Computed values

1. Tl5F3Br2 (010) surface [C2/m, no. 12], 8.6 Å thick film: HSE06 electron affinity (EA) 2.21 eV
2. Ga2AlSb3 (100) surface [Cmc2_1, no. 36], 6.5 Å thick film: PBEsol electron affinity (EA) 4.44 eV
3. BaBi2O4 [R-3m, no. 166], 2D form, 2-layer: HSE06+D3 electron affinity (EA) 1.67 eV
4. La2ScInO6 (010) surface [P2_1/c, no. 14], 5.7 Å thick film: HSE06 electron affinity (EA) 1.59 eV
5. LaInOSe2 (100) surface [P4/nmm, no. 129], 4.1 Å thick film: r2SCAN electron affinity (EA) 3.41 eV
6. K2CdO2 (010) surface [Pbcn, no. 60], 6.1 Å thick film: HISS (remark: doubtful: the cells may differ in a second way, such as a distortion that only some of them made, so their differences needn't come from the stated change) electron affinity (EA) 1.55 eV
7. HfS2 [R-3m], sheet, 4 layers: r²SCAN+rVV10 electron affinity (EA) 5.23 eV
8. Bi2O2BrI [P4mm], sheet, 2 layers: rVV10 (remark: doubtful) electron affinity (EA) 5.33 eV
9. CsReCl6 [R-3], (11-20) surface, 14.0 Å film: HSE06 (remark: doubtful) electron affinity (EA) 6.26 eV
10. CdSnZn2Te4 (100) surface [I-4, no. 82], 13.0 Å thick film: HISS+SOC (remark: doubtful: the cells may differ in a second way, such as a distortion that only some of them made, so their differences needn't come from the stated change) electron affinity (EA) 4.08 eV
11. TiVO4 [P21/m], (010) surface, 5.5 Å film: PBEsol+SOC electron affinity (EA) 4.81 eV
12. Cu2GeS3 (010) surface [Imm2, no. 44], 5.5 Å thick film: PBEsol electron affinity (EA) 4.88 eV
13. SbBO3 [P-1, no. 2], 2D form, 1 monolayer: r²SCAN+D3(BJ) electron affinity (EA) 2.34 eV
14. Fr2TaOCl5 [I4mm], (100) surface, 14.2 Å film: PBEsol electron affinity (EA) 4.02 eV
15. ordered GaP0.5Sb0.5 (010) surface [Cm, no. 8], 4.1 Å thick film: HSE06 electron affinity (EA) 3.49 eV
16. ordered In0.8Al0.2As0.6Sb0.4 (010) surface [Cm, no. 8], 8.7 Å thick film: r²SCAN+D4 electron affinity (EA) 3.81 eV